First-principles data

Q: What does HSE06 give for cubic CrCu3Te4 (P-43m)?
A: The theoretical band gap is 0.00 eV.